Calculated properties

r²SCAN molecular dynamics gives the recoil ejection of SiF from the surface of (100) silicon substrate, originally bare with buckled dimers in a p(2×2) pattern, that has taken up 3.4 × 10¹⁴ F atoms cm⁻² (kick along the outward normal to the group SiF as a whole, which has 3 Si-Si bonds to the surface and whose Si lies 1.52 Å below the highest atom, 1.18 nm² cell at 0 K, one trajectory after a recoil of 8.549 eV) a SiF kinetic energy perpendicular to the surface at 108.12 fs of 0.79 eV, a SiF kinetic energy perpendicular to the surface at 137.54 fs of 0.54 eV and a SiF kinetic energy perpendicular to the surface at 176.77 fs of 0.38 eV.